Calculated properties

antiparallel bilayer of CdI2-type ZnCl2 on GaS sliding from AbbA BaC to AbbA CbA stacking, bottom-up stacking notation, uppercase anions, strained into a commensurate 1×1 cell by r²SCAN+rVV10 (remark: not checked against measurements) → sliding activation energy out of AbbA BaC stacking 11.92 meV per unit cell, sliding barrier per area (out of AbbA BaC stacking) 1.087 meV/Å², energy barrier for interlayer sliding away from AbbA CbA stacking 10.08 meV per unit cell
a bilayer of α-In2Se3-type In2Te3 (fourfold side down) on α-In2Se3-type In2Te3 (fourfold side up) sliding from AcBbA BaAcB to AcBbA CbBaC stacking, sites lettered from the bottom, anions in capitals by rev-vdW-DF2 (remark: not checked against measurements; rough, as the fitted sliding curve is poor; sensitive to the choice of valence shells; a change to the β form may be easier than sliding) → sliding barrier (out of AcBbA CbBaC stacking) 35.41 meV per unit cell, sliding barrier per area (out of AcBbA CbBaC stacking) 2.164 meV/Å², sliding barrier (out of AcBbA BaAcB stacking) 19.53 meV per unit cell
bilayer of α-In2Se3-type Al2Te3 (fourfold side down) sliding from AbBcA BcCaB to AbBcA CaAbC stacking, site order: bottom to top, uppercase = anion by DFT (LDA) (remark: not checked against measurements; rough, as the gap is nearly or fully closed; a change to the β form may be easier than sliding) → sliding barrier (out of AbBcA BcCaB stacking) 25.94 meV per unit cell, sliding barrier per area (out of AbBcA BcCaB stacking) 1.840 meV/Å², sliding barrier (out of AbBcA CaAbC stacking) 17.79 meV per unit cell
bilayer of α-In2Se3-type Al2Se3 (fourfold side down) sliding from AbBcA BcCaB to AbBcA CaAbC stacking, site order: bottom to top, uppercase = anion by rev-vdW-DF2 (remark: not checked against measurements; rough, as the gap is nearly or fully closed; sensitive to the choice of valence shells; a change to the β form may be easier than sliding) → sliding barrier (out of AbBcA BcCaB stacking) 18.32 meV per unit cell, sliding barrier per area (out of AbBcA BcCaB stacking) 1.493 meV/Å², sliding barrier (out of AbBcA CaAbC stacking) 11.77 meV per unit cell
bilayer of HfSSe (S-Hf-Se from the bottom) sliding from AbC AcB to AbC BaC stacking, site order: bottom to top, uppercase = anion by r²SCAN+rVV10 (remark: not checked against measurements) → energy barrier to interlayer sliding away from AbC AcB stacking 10.92 meV per unit cell, maximum interlayer shear stress for sliding out of AbC BaC stacking 266 MPa